Relaxed structures from a DFT study of these cases:
- the reaction Hf(SCH3)2* + Cl* + CH3SH(g) → Hf(SCH3)3* + HCl(g) at a top Hf atom (originally bonded to 4 O and 3 Cl) on chlorinated monoclinic HfO2(-111), with 9.2 Cl per nm²
- the reaction Hf(SCH3)3* + Cl* → Hf vacancy + HfCl(SCH3)3(g) at a top Hf atom (originally bonded to 4 O and 3 Cl) on chlorinated monoclinic HfO2(-111), with 9.2 Cl per nm²
- the reaction Hf* + 4 Cl* → Hf vacancy + HfCl4(g) at a top Hf atom (originally bonded to 4 O and 3 Cl) on chlorinated monoclinic HfO2(-111), with 9.2 Cl per nm²
- the reaction Hf* + 4 Cl* + 3 CH3SH(g) → Hf vacancy + HfCl(SCH3)3(g) + 3 HCl(g) at a top Hf atom (originally bonded to 4 O and 3 Cl) on chlorinated monoclinic HfO2(-111), with 9.2 Cl per nm²
- a top Hf atom (originally bonded to 4 O and 3 Cl) carrying 2 SCH3 (the surface has 2 Cl fewer) on chlorinated monoclinic HfO2(-111), with 9.2 Cl per nm²
- a top Hf atom (originally bonded to 4 O and 3 Cl) carrying 3 SCH3 (the surface has 3 Cl fewer) on chlorinated monoclinic HfO2(-111), with 9.2 Cl per nm²

They can include metastable forms and reference structures, such as a clean host or a free molecule. Learned potentials proposed many of the starting structures, and made any amorphous part.

A slab (3 C, 21 Cl, 9 H, 36 Hf, 60 O and 3 S atoms), relaxed in r2SCAN+rVV10 with the first 42 atoms held:
132
Lattice="11.8704 0 0 -4.9449 11.0328 0 0 0 30" pbc="T T F"
Cl 4.511 2.11 6
Cl -1.092 5.788 6.001
Cl 5.171 9.465 6
Cl -0.351 2.509 6.469
Cl 5.913 6.187 6.468
Cl 0.31 9.863 6.469
Cl 7.944 3.608 6.684
Cl 2.34 7.286 6.684
Cl -3.265 10.963 6.684
Cl 7.888 0.628 6.99
Cl 2.283 4.305 6.99
Cl -3.322 7.982 6.99
O 10.39 0.469 8.192
Hf 9.594 2.335 8.177
O 4.785 4.146 8.191
Hf 3.989 6.012 8.177
O -0.821 7.824 8.192
Hf -1.616 9.69 8.177
Hf 3.752 2.41 8.281
Hf -1.853 6.087 8.281
Hf 4.413 9.765 8.281
O 4.139 0.48 8.472
O -1.466 4.158 8.473
O 4.799 7.835 8.473
Hf 6.124 0.074 8.667
Hf 0.519 3.752 8.666
Hf 6.784 7.429 8.666
O 1.78 2.051 8.759
O 8.045 5.729 8.76
O 2.44 9.406 8.759
Hf 0.452 0.42 8.874
Hf 6.717 4.098 8.874
Hf 1.112 7.775 8.874
O 5.896 2.092 9.122
O 0.29 5.77 9.121
O 6.556 9.447 9.121
O -0.585 2.196 9.509
O 5.681 5.873 9.509
O 0.076 9.551 9.509
O 8.383 2.891 9.671
O 2.777 6.569 9.671
O -2.828 10.246 9.671
O 3.76 2.924 10.387
O -1.842 6.595 10.389
O 4.422 10.278 10.391
O 6.627 0.196 10.747
O 1.018 3.87 10.746
O 7.282 7.544 10.746
O 0.225 0.286 10.986
O 6.496 3.969 10.986
O 0.888 7.642 10.982
Hf 5.438 2.039 11.28
Hf -0.163 5.709 11.283
Hf 6.098 9.381 11.283
O 4.192 0.414 11.448
O -1.414 4.086 11.454
O 4.857 7.76 11.458
Hf -0.274 2.312 11.619
Hf 5.998 5.995 11.649
Hf 0.383 9.666 11.608
Hf 8.524 3.488 11.671
Hf 2.927 7.151 11.67
Hf -2.683 10.829 11.66
O 9.671 1.689 11.837
O 4.067 5.371 11.84
O -1.539 9.042 11.825
Hf 8.424 0.065 11.976
Hf 2.82 3.75 11.976
Hf -2.785 7.404 11.981
O 1.764 1.821 12.283
O 8.025 5.501 12.29
O 2.417 9.17 12.279
O 7.231 1.92 12.527
O 1.633 5.594 12.517
O -3.979 9.25 12.502
O 4.521 2.883 12.878
O -1.094 6.525 12.888
O 5.132 10.162 12.9
O -0.109 2.916 13.629
O 0.536 10.247 13.62
O 6.124 6.525 13.684
O -2.361 10.919 13.729
O 8.826 3.592 13.761
O 3.25 7.261 13.761
O 7.962 0.004 14.136
O 2.385 3.691 14.125
O -3.227 7.356 14.141
O 0.202 0.083 14.415
Hf 1.544 1.67 14.388
Hf 2.208 9.027 14.382
Hf 7.788 5.361 14.457
O 0.872 7.409 14.54
Hf -3.477 9.377 14.548
Hf 7.733 2.019 14.574
O 6.468 3.739 14.601
Hf 2.13 5.713 14.585
O 9.716 1.623 14.797
O -1.501 8.97 14.84
O 3.493 1.605 14.997
Hf 4.476 3.364 14.973
O 4.086 5.304 14.967
Hf -1.105 7.039 14.988
Hf 5.152 10.721 14.975
Hf -1.351 3.449 15.113
O -2.135 5.31 15.124
Hf -0.687 10.791 15.102
Hf 4.906 7.151 15.245
O 4.049 9.001 15.213
Cl 5.975 1.46 16.273
Cl 0.387 5.108 16.258
S 6.626 8.927 16.251
Cl 0.275 2.125 16.586
Cl 0.985 9.527 16.571
S 6.785 6.066 16.746
Cl 8.657 3.239 16.828
Cl -2.588 10.677 16.804
S 3.216 6.65 17.058
Cl 3.539 3.382 17.248
Cl 9.326 0.059 17.3
Cl -1.683 7.354 17.348
H 6.171 3.863 17.636
C 6.323 4.863 18.023
H 3.179 8.896 18.024
C 6.838 8.987 18.048
C 2.875 7.898 18.331
H 7.741 8.427 18.278
H 6.909 10.035 18.323
H 5.397 5.217 18.469
H 5.952 8.532 18.483
H 1.817 7.878 18.581
H 7.138 4.861 18.743
H 3.449 7.587 19.204

A slab (3 C, 21 Cl, 9 H, 36 Hf, 60 O and 3 S atoms), relaxed in r2SCAN+rVV10 with the first 42 atoms held:
132
Lattice="11.8704 0 0 -4.9449 11.0328 0 0 0 30" pbc="T T F"
Cl 4.511 2.11 6
Cl -1.092 5.788 6.001
Cl 5.171 9.465 6
Cl -0.351 2.509 6.469
Cl 5.913 6.187 6.468
Cl 0.31 9.863 6.469
Cl 7.944 3.608 6.684
Cl 2.34 7.286 6.684
Cl -3.265 10.963 6.684
Cl 7.888 0.628 6.99
Cl 2.283 4.305 6.99
Cl -3.322 7.982 6.99
O 10.39 0.469 8.192
Hf 9.594 2.335 8.177
O 4.785 4.146 8.191
Hf 3.989 6.012 8.177
O -0.821 7.824 8.192
Hf -1.616 9.69 8.177
Hf 3.752 2.41 8.281
Hf -1.853 6.087 8.281
Hf 4.413 9.765 8.281
O 4.139 0.48 8.472
O -1.466 4.158 8.473
O 4.799 7.835 8.473
Hf 6.124 0.074 8.667
Hf 0.519 3.752 8.666
Hf 6.784 7.429 8.666
O 1.78 2.051 8.759
O 8.045 5.729 8.76
O 2.44 9.406 8.759
Hf 0.452 0.42 8.874
Hf 6.717 4.098 8.874
Hf 1.112 7.775 8.874
O 5.896 2.092 9.122
O 0.29 5.77 9.121
O 6.556 9.447 9.121
O -0.585 2.196 9.509
O 5.681 5.873 9.509
O 0.076 9.551 9.509
O 8.383 2.891 9.671
O 2.777 6.569 9.671
O -2.828 10.246 9.671
O 3.756 2.926 10.389
O -1.839 6.601 10.388
O 4.426 10.276 10.39
O 6.624 0.191 10.744
O 1.018 3.87 10.747
O 7.283 7.549 10.747
O 0.228 0.288 10.987
O 6.493 3.967 10.985
O 0.886 7.642 10.984
Hf 5.43 2.043 11.287
Hf -0.162 5.706 11.281
Hf 6.102 9.382 11.284
O 4.189 0.412 11.447
O -1.412 4.085 11.447
O 4.857 7.762 11.455
Hf -0.272 2.315 11.623
Hf 5.993 5.993 11.645
Hf 0.386 9.669 11.607
Hf 8.527 3.482 11.663
Hf 2.926 7.153 11.668
Hf -2.683 10.833 11.664
O 9.678 1.686 11.834
O 4.065 5.373 11.839
O -1.538 9.044 11.834
Hf 8.426 0.062 11.972
Hf 2.825 3.746 11.991
Hf -2.786 7.413 11.973
O 1.757 1.82 12.294
O 8.029 5.501 12.272
O 2.417 9.175 12.276
O 7.249 1.905 12.502
O 1.629 5.594 12.515
O -3.978 9.261 12.513
O 4.5 2.867 12.883
O -1.106 6.509 12.893
O 5.145 10.167 12.902
O -0.119 2.909 13.642
O 0.537 10.258 13.618
O 6.13 6.547 13.674
O -2.364 10.935 13.743
O 8.864 3.593 13.752
O 3.233 7.273 13.754
O 7.971 -0.001 14.13
O 2.364 3.687 14.146
O -3.225 7.359 14.135
Hf 1.556 1.688 14.403
O 6.48 3.716 14.433
Hf 7.81 5.362 14.414
Hf 2.209 9.032 14.384
O 0.208 0.069 14.48
Hf 7.738 2.021 14.549
O 0.853 7.423 14.529
Hf 2.102 5.716 14.58
Hf -3.481 9.386 14.566
O 9.722 1.61 14.808
O -1.502 8.981 14.848
O 4.058 5.308 14.891
O 3.505 1.635 15.024
Hf 4.516 3.389 15.021
Hf -1.12 7.045 14.973
Hf 5.16 10.707 14.98
Hf -1.361 3.444 15.131
Hf -0.683 10.811 15.098
O -2.167 5.317 15.175
Hf 4.89 7.139 15.222
O 4.058 8.997 15.215
Cl 6.002 1.487 16.26
Cl 0.359 5.121 16.257
S 6.679 8.771 16.317
Cl 0.293 2.146 16.605
S 6.411 5.508 16.584
Cl 0.986 9.555 16.566
Cl 8.645 3.204 16.847
Cl -2.578 10.691 16.808
S 3.158 6.647 17.01
Cl 9.345 0.028 17.3
Cl 3.646 3.42 17.309
Cl -1.684 7.384 17.355
H 7.891 6.611 18.144
H 3.106 8.851 18.061
C 6.839 9.201 18.08
C 7.033 5.95 18.219
H 6.843 10.282 18.159
C 2.772 7.848 18.315
H 7.769 8.763 18.431
H 1.703 7.837 18.517
H 5.969 8.793 18.586
H 7.335 5.018 18.692
H 6.218 6.399 18.783
H 3.302 7.489 19.197

A slab (3 C, 21 Cl, 9 H, 36 Hf, 60 O and 3 S atoms), relaxed in r2SCAN+rVV10 with the first 42 atoms held:
132
Lattice="11.8704 0 0 -4.9449 11.0328 0 0 0 30" pbc="T T F"
Cl 4.511 2.11 6
Cl -1.092 5.788 6.001
Cl 5.171 9.465 6
Cl -0.351 2.509 6.469
Cl 5.913 6.187 6.468
Cl 0.31 9.863 6.469
Cl 7.944 3.608 6.684
Cl 2.34 7.286 6.684
Cl -3.265 10.963 6.684
Cl 7.888 0.628 6.99
Cl 2.283 4.305 6.99
Cl -3.322 7.982 6.99
O 10.39 0.469 8.192
Hf 9.594 2.335 8.177
O 4.785 4.146 8.191
Hf 3.989 6.012 8.177
O -0.821 7.824 8.192
Hf -1.616 9.69 8.177
Hf 3.752 2.41 8.281
Hf -1.853 6.087 8.281
Hf 4.413 9.765 8.281
O 4.139 0.48 8.472
O -1.466 4.158 8.473
O 4.799 7.835 8.473
Hf 6.124 0.074 8.667
Hf 0.519 3.752 8.666
Hf 6.784 7.429 8.666
O 1.78 2.051 8.759
O 8.045 5.729 8.76
O 2.44 9.406 8.759
Hf 0.452 0.42 8.874
Hf 6.717 4.098 8.874
Hf 1.112 7.775 8.874
O 5.896 2.092 9.122
O 0.29 5.77 9.121
O 6.556 9.447 9.121
O -0.585 2.196 9.509
O 5.681 5.873 9.509
O 0.076 9.551 9.509
O 8.383 2.891 9.671
O 2.777 6.569 9.671
O -2.828 10.246 9.671
O 3.758 2.922 10.387
O -1.841 6.601 10.388
O 4.418 10.274 10.388
O 6.622 0.19 10.746
O 1.019 3.867 10.745
O 7.281 7.545 10.745
O 0.229 0.288 10.984
O 6.493 3.967 10.984
O 0.888 7.644 10.986
Hf 5.435 2.036 11.278
Hf -0.16 5.705 11.283
Hf 6.096 9.387 11.281
O 4.191 0.409 11.449
O -1.411 4.085 11.445
O 4.854 7.765 11.471
Hf -0.275 2.313 11.622
Hf 5.994 5.994 11.633
Hf 0.388 9.667 11.615
Hf 8.527 3.48 11.663
Hf 2.919 7.15 11.68
Hf -2.683 10.831 11.665
O 9.673 1.692 11.827
O 4.068 5.371 11.824
O -1.537 9.042 11.837
Hf 8.425 0.063 11.979
Hf 2.817 3.75 11.979
Hf -2.785 7.413 11.973
O 1.756 1.818 12.291
O 8.028 5.498 12.28
O 2.416 9.174 12.298
O 7.247 1.908 12.506
O 1.628 5.588 12.514
O -3.978 9.258 12.512
O 4.499 2.859 12.876
O -1.114 6.501 12.892
O 5.159 10.212 12.881
O -0.119 2.909 13.642
O 0.533 10.258 13.631
O 6.167 6.582 13.661
O -2.364 10.935 13.743
O 8.87 3.595 13.754
O 3.209 7.253 13.77
O 7.958 0.008 14.138
O 2.362 3.678 14.126
O -3.215 7.357 14.139
Hf 1.555 1.684 14.4
O 6.493 3.729 14.422
Hf 7.821 5.36 14.414
Hf 2.194 9.032 14.412
O 0.212 0.071 14.479
O 0.845 7.419 14.508
Hf 7.74 2.022 14.559
Hf 2.132 5.693 14.602
Hf -3.479 9.385 14.565
O 9.72 1.616 14.809
O 4.117 5.287 14.77
O -1.503 8.984 14.856
O 3.494 1.63 15.041
Hf 4.522 3.375 14.958
Hf -1.112 7.05 14.97
Hf 5.169 10.708 14.973
Hf -1.357 3.443 15.129
O 4.121 8.983 15.06
Hf -0.685 10.81 15.115
O -2.162 5.317 15.186
Hf 4.919 7.11 15.174
Cl 5.975 1.553 16.281
Cl 0.373 5.128 16.266
S 6.672 8.767 16.309
Cl 0.267 2.136 16.61
S 6.346 5.507 16.617
Cl 0.954 9.611 16.606
Cl 8.637 3.215 16.848
Cl -2.597 10.69 16.811
S 2.97 7.127 16.851
Cl 3.475 3.573 17.191
Cl 4.323 10.998 17.261
Cl -1.67 7.385 17.357
H 7.944 6.613 18.057
C 6.806 9.203 18.072
H 6.817 10.285 18.144
C 7.074 5.98 18.204
H 7.727 8.763 18.445
H 1.895 5.696 18.472
C 2.759 6.354 18.481
H 5.92 8.808 18.561
H 7.38 5.053 18.684
H 3.645 5.781 18.734
H 6.315 6.474 18.806
H 2.599 7.175 19.177

A slab (3 C, 21 Cl, 9 H, 36 Hf, 60 O and 3 S atoms), relaxed in r2SCAN+rVV10 with the first 42 atoms held:
132
Lattice="11.8704 0 0 -4.9449 11.0328 0 0 0 30" pbc="T T F"
Cl 4.511 2.11 6
Cl -1.092 5.788 6.001
Cl 5.171 9.465 6
Cl -0.351 2.509 6.469
Cl 5.913 6.187 6.468
Cl 0.31 9.863 6.469
Cl 7.944 3.608 6.684
Cl 2.34 7.286 6.684
Cl -3.265 10.963 6.684
Cl 7.888 0.628 6.99
Cl 2.283 4.305 6.99
Cl -3.322 7.982 6.99
O 10.39 0.469 8.192
Hf 9.594 2.335 8.177
O 4.785 4.146 8.191
Hf 3.989 6.012 8.177
O -0.821 7.824 8.192
Hf -1.616 9.69 8.177
Hf 3.752 2.41 8.281
Hf -1.853 6.087 8.281
Hf 4.413 9.765 8.281
O 4.139 0.48 8.472
O -1.466 4.158 8.473
O 4.799 7.835 8.473
Hf 6.124 0.074 8.667
Hf 0.519 3.752 8.666
Hf 6.784 7.429 8.666
O 1.78 2.051 8.759
O 8.045 5.729 8.76
O 2.44 9.406 8.759
Hf 0.452 0.42 8.874
Hf 6.717 4.098 8.874
Hf 1.112 7.775 8.874
O 5.896 2.092 9.122
O 0.29 5.77 9.121
O 6.556 9.447 9.121
O -0.585 2.196 9.509
O 5.681 5.873 9.509
O 0.076 9.551 9.509
O 8.383 2.891 9.671
O 2.777 6.569 9.671
O -2.828 10.246 9.671
O 3.76 2.919 10.389
O -1.841 6.606 10.384
O 4.414 10.273 10.388
O 6.622 0.187 10.748
O 1.018 3.864 10.742
O 7.282 7.547 10.743
O 0.232 0.291 10.981
O 6.492 3.963 10.983
O 0.889 7.647 10.987
Hf 5.436 2.033 11.282
Hf -0.162 5.704 11.279
Hf 6.096 9.393 11.278
O -1.413 4.085 11.442
O 4.194 0.407 11.457
O 4.855 7.768 11.473
Hf -0.277 2.312 11.62
Hf 5.994 5.992 11.621
Hf 0.395 9.665 11.629
Hf 8.527 3.476 11.662
Hf 2.918 7.16 11.681
Hf -2.681 10.831 11.665
O 9.669 1.695 11.824
O 4.069 5.373 11.828
O -1.534 9.042 11.844
Hf 8.422 0.058 11.987
Hf 2.818 3.75 11.976
Hf -2.787 7.415 11.968
O 1.756 1.819 12.29
O 8.026 5.497 12.275
O 2.418 9.175 12.317
O 7.245 1.904 12.512
O 1.625 5.586 12.502
O -3.975 9.263 12.513
O 4.496 2.852 12.884
O -1.126 6.492 12.885
O 5.177 10.244 12.868
O -0.12 2.912 13.641
O 6.175 6.588 13.648
O 0.538 10.256 13.65
O -2.356 10.947 13.747
O 8.867 3.592 13.754
O 3.203 7.246 13.761
O 2.364 3.681 14.123
O -3.216 7.36 14.137
O 7.957 0.003 14.153
Hf 1.558 1.691 14.398
O 6.488 3.731 14.424
Hf 7.828 5.357 14.406
O 0.222 0.077 14.476
O 0.821 7.425 14.467
Hf 2.203 9.017 14.462
Hf 7.736 2.018 14.564
Hf 2.118 5.698 14.581
Hf -3.477 9.39 14.567
O 9.717 1.619 14.81
O 4.109 5.295 14.77
O -1.507 8.989 14.862
Hf 4.515 3.384 14.969
Hf -1.12 7.053 14.957
O 4.185 8.976 14.971
Hf 5.184 10.714 14.966
O 3.48 1.645 15.085
Hf -1.358 3.444 15.128
Hf 4.942 7.101 15.142
Hf -0.689 10.819 15.119
O -2.164 5.316 15.186
Cl 5.969 1.562 16.29
Cl 0.371 5.129 16.252
S 6.672 8.774 16.315
Cl 0.266 2.137 16.611
S 6.355 5.512 16.602
Cl 0.908 9.62 16.639
S 2.909 7.205 16.726
Cl -2.605 10.682 16.817
Cl 8.641 3.21 16.854
Cl 3.483 3.669 17.217
Cl 4.281 10.957 17.242
Cl -1.671 7.37 17.358
H 7.878 6.67 18.08
C 6.812 9.209 18.077
C 7.044 5.988 18.203
H 6.79 10.291 18.152
C 2.241 6.733 18.343
H 1.179 6.973 18.347
H 7.749 8.798 18.443
H 2.41 5.672 18.507
H 5.944 8.786 18.574
H 7.396 5.068 18.665
H 6.248 6.421 18.805
H 2.757 7.335 19.088

A slab (3 C, 21 Cl, 9 H, 36 Hf, 60 O and 3 S atoms), relaxed in r2SCAN+rVV10 with the first 42 atoms held:
132
Lattice="11.8704 0 0 -4.9449 11.0328 0 0 0 30" pbc="T T F"
Cl 4.511 2.11 6
Cl -1.092 5.788 6.001
Cl 5.171 9.465 6
Cl -0.351 2.509 6.469
Cl 5.913 6.187 6.468
Cl 0.31 9.863 6.469
Cl 7.944 3.608 6.684
Cl 2.34 7.286 6.684
Cl -3.265 10.963 6.684
Cl 7.888 0.628 6.99
Cl 2.283 4.305 6.99
Cl -3.322 7.982 6.99
O 10.39 0.469 8.192
Hf 9.594 2.335 8.177
O 4.785 4.146 8.191
Hf 3.989 6.012 8.177
O -0.821 7.824 8.192
Hf -1.616 9.69 8.177
Hf 3.752 2.41 8.281
Hf -1.853 6.087 8.281
Hf 4.413 9.765 8.281
O 4.139 0.48 8.472
O -1.466 4.158 8.473
O 4.799 7.835 8.473
Hf 6.124 0.074 8.667
Hf 0.519 3.752 8.666
Hf 6.784 7.429 8.666
O 1.78 2.051 8.759
O 8.045 5.729 8.76
O 2.44 9.406 8.759
Hf 0.452 0.42 8.874
Hf 6.717 4.098 8.874
Hf 1.112 7.775 8.874
O 5.896 2.092 9.122
O 0.29 5.77 9.121
O 6.556 9.447 9.121
O -0.585 2.196 9.509
O 5.681 5.873 9.509
O 0.076 9.551 9.509
O 8.383 2.891 9.671
O 2.777 6.569 9.671
O -2.828 10.246 9.671
O 3.776 2.918 10.356
O -1.874 6.605 10.395
O 4.441 10.298 10.4
O 0.99 3.848 10.724
O 7.286 7.55 10.746
O 6.636 0.198 10.75
O 0.231 0.283 10.991
O 6.497 3.974 10.974
O 0.887 7.664 10.998
Hf 5.477 2.002 11.229
Hf -0.197 5.717 11.273
Hf 6.104 9.38 11.283
O 4.841 7.764 11.375
O 4.213 0.407 11.472
O -1.434 4.095 11.481
Hf -0.29 2.302 11.618
Hf 5.98 5.986 11.558
Hf 8.506 3.505 11.726
Hf 2.919 7.192 11.706
Hf 0.399 9.661 11.691
Hf -2.663 10.831 11.674
O 9.653 1.711 11.861
Hf 2.784 3.767 11.896
O 4.083 5.362 11.887
O -1.546 9.051 11.872
Hf 8.423 0.075 11.984
Hf -2.778 7.406 12.013
O 1.767 1.821 12.275
O 2.471 9.204 12.285
O 7.915 5.546 12.395
O 1.591 5.572 12.406
O 7.23 1.948 12.516
O -3.953 9.281 12.522
O 4.487 2.822 12.797
O -1.102 6.538 12.9
O 5.182 10.179 12.911
O -0.178 2.779 13.623
O 3.056 7.213 13.744
O 0.518 10.073 13.685
O 8.841 3.649 13.835
O -2.307 11 13.826
Cl 5.869 6.97 13.948
O 2.484 3.74 14.005
O 8.049 0.001 14.132
O -3.152 7.36 14.182
Hf 1.506 1.72 14.381
O 6.425 3.908 14.51
Hf 1.836 5.718 14.472
Hf 2.272 9.01 14.45
O 0.242 0.073 14.641
Hf 7.625 2.028 14.637
Hf 7.78 5.424 14.618
Hf -3.4 9.38 14.556
Hf 4.523 3.2 14.727
O 0.874 7.53 14.833
Hf 5.14 10.739 14.943
O 9.707 1.624 15.025
O 0.035 5.098 14.984
O 5.71 1.526 15.096
Hf -1.359 3.572 15.118
Hf -1.1 6.983 15.111
O -1.531 9.026 15.167
Hf -0.615 10.949 15.288
O 3.265 1.762 15.393
O 4.133 8.951 15.497
O -2.35 5.342 15.563
S 3.774 5.335 16.139
Cl 0.431 2.554 16.618
Cl 1.355 10.02 16.587
Cl 7.384 9.054 16.686
Cl 8.201 2.997 16.89
S 6.623 6.017 16.982
Hf 4.861 8.077 17.287
H 3.191 3.358 17.456
Cl -0.727 7.05 17.475
S 4.678 10.627 17.522
Cl -1.665 10.873 17.482
C 3.308 4.423 17.66
H 2.379 4.834 18.043
H 8.717 5.442 17.981
C 7.933 6.146 18.238
Cl 2.762 7.574 18.196
H 8.342 7.15 18.276
H 4.118 4.588 18.369
H 11.753 0.179 18.51
C 10.708 0.387 18.733
H 10.518 1.457 18.7
H 7.488 5.891 19.197
Cl 5.78 8.173 19.477
H 5.506 11.023 19.712

A slab (3 C, 21 Cl, 9 H, 36 Hf, 60 O and 3 S atoms), relaxed in r2SCAN+rVV10 with the first 42 atoms held:
132
Lattice="11.8704 0 0 -4.9449 11.0328 0 0 0 30" pbc="T T F"
Cl 4.511 2.11 6
Cl -1.092 5.788 6.001
Cl 5.171 9.465 6
Cl -0.351 2.509 6.469
Cl 5.913 6.187 6.468
Cl 0.31 9.863 6.469
Cl 7.944 3.608 6.684
Cl 2.34 7.286 6.684
Cl -3.265 10.963 6.684
Cl 7.888 0.628 6.99
Cl 2.283 4.305 6.99
Cl -3.322 7.982 6.99
O 10.39 0.469 8.192
Hf 9.594 2.335 8.177
O 4.785 4.146 8.191
Hf 3.989 6.012 8.177
O -0.821 7.824 8.192
Hf -1.616 9.69 8.177
Hf 3.752 2.41 8.281
Hf -1.853 6.087 8.281
Hf 4.413 9.765 8.281
O 4.139 0.48 8.472
O -1.466 4.158 8.473
O 4.799 7.835 8.473
Hf 6.124 0.074 8.667
Hf 0.519 3.752 8.666
Hf 6.784 7.429 8.666
O 1.78 2.051 8.759
O 8.045 5.729 8.76
O 2.44 9.406 8.759
Hf 0.452 0.42 8.874
Hf 6.717 4.098 8.874
Hf 1.112 7.775 8.874
O 5.896 2.092 9.122
O 0.29 5.77 9.121
O 6.556 9.447 9.121
O -0.585 2.196 9.509
O 5.681 5.873 9.509
O 0.076 9.551 9.509
O 8.383 2.891 9.671
O 2.777 6.569 9.671
O -2.828 10.246 9.671
O 3.756 2.937 10.383
O -1.866 6.583 10.371
O 4.44 10.3 10.4
O 6.619 0.201 10.747
O 1.011 3.832 10.748
O 7.279 7.541 10.74
O 0.248 0.302 11.01
O 6.499 3.974 10.967
O 0.883 7.655 10.989
Hf 5.436 2.019 11.257
Hf -0.167 5.699 11.263
Hf 6.101 9.379 11.301
O 4.849 7.768 11.409
O 4.179 0.406 11.455
O -1.407 4.079 11.504
Hf 5.971 5.974 11.55
Hf -0.26 2.31 11.644
Hf 0.386 9.661 11.627
Hf 8.525 3.483 11.689
Hf 2.912 7.18 11.714
Hf -2.686 10.827 11.7
O 4.079 5.377 11.838
O -1.558 9.048 11.826
O 9.671 1.698 11.859
Hf 8.407 0.084 11.965
Hf 2.836 3.76 12.002
Hf -2.784 7.431 11.959
O 2.433 9.215 12.273
O 1.764 1.846 12.415
O 7.932 5.518 12.369
O 1.601 5.58 12.428
O 7.246 1.96 12.498
O -3.991 9.256 12.544
O 4.501 2.808 12.831
O -1.128 6.514 12.85
O 5.137 10.172 12.928
O 0.473 10.158 13.611
O -0.204 2.667 13.711
O 8.888 3.628 13.805
O 3.085 7.28 13.761
O -2.405 10.894 13.797
Cl 5.788 6.8 13.996
O 7.996 0.024 14.107
O -3.166 7.328 14.073
O 2.757 4.016 14.185
O 6.437 3.918 14.449
Hf 2.208 9.042 14.41
Hf 1.391 1.528 14.506
Hf 7.832 5.387 14.485
Hf 1.852 5.806 14.538
Hf 7.592 2.054 14.609
O 0.778 7.605 14.56
Hf -3.463 9.276 14.678
O -4.803 10.943 14.674
Hf 4.563 3.203 14.91
O 0.05 5.073 14.918
Hf -1.106 6.96 14.963
Hf 5.044 10.73 14.951
O 5.723 1.467 15.053
O -1.526 8.954 15.077
Hf -0.673 10.925 15.094
O 9.604 1.608 15.212
O 3.254 1.704 15.236
Hf -1.369 3.578 15.158
O -2.337 5.373 15.495
O 3.956 9.101 15.607
S 7.075 7.835 16.533
Cl 1.067 9.963 16.594
Cl 0.415 2.589 16.673
S 2.976 6.436 16.726
Cl 8.126 3.346 16.791
Cl -2.731 10.719 16.816
Cl 4.751 3.673 17.236
Cl -0.596 6.983 17.352
Hf 4.517 8.355 17.5
S 5.728 10.605 17.566
H -2.761 8.107 17.803
H 1.561 4.879 17.881
H 8.634 0.809 18.115
C 8.068 7.958 18.062
C 2.29 5.619 18.199
H 10.122 1.761 18.349
C 9.658 0.787 18.475
H 7.941 7.015 18.586
H 3.114 5.151 18.728
H 7.698 8.785 18.662
H 1.807 6.384 18.801
Cl 5.331 6.814 19.117
Cl 2.974 9.177 19.051
H 9.666 0.498 19.523

A molecule (3 C, 1 Cl, 9 H, 1 Hf and 3 S atoms), relaxed in r2SCAN+rVV10:
17
pbc="F F F"
Hf 0.105 0.173 0.045
Cl -1.104 -1.774 -0.475
S -0.322 1.914 -1.521
C 0.048 0.81 -2.943
H -0.871 0.611 -3.489
H 0.768 1.315 -3.582
H 0.485 -0.146 -2.638
S 2.452 -0.225 0.038
C 2.279 -1.672 1.158
H 2.513 -2.579 0.606
H 2.972 -1.541 1.986
H 1.273 -1.769 1.577
S -0.463 1.006 2.201
C -2.259 0.969 1.814
H -2.464 0.768 0.758
H -2.675 1.945 2.053
H -2.737 0.196 2.412

A molecule (3 C, 1 Cl, 9 H, 1 Hf and 3 S atoms), relaxed in r2SCAN+rVV10:
17
pbc="F F F"
Hf -0.08 1.184 0.129
Cl 1.723 2.354 -0.766
S -1.533 0.516 -1.653
C -0.303 -0.631 -2.387
H -0.357 -0.529 -3.469
H -0.534 -1.652 -2.093
H 0.722 -0.396 -2.085
S -1.38 2.521 1.596
C -2.138 0.925 2.083
H -1.868 0.69 3.109
H -3.216 1.002 1.968
H -1.823 0.073 1.454
S 0.765 -0.774 1.262
C 2.278 -1.24 0.339
H 2.906 -1.804 1.025
H 2.015 -1.874 -0.505
H 2.823 -0.364 -0.005
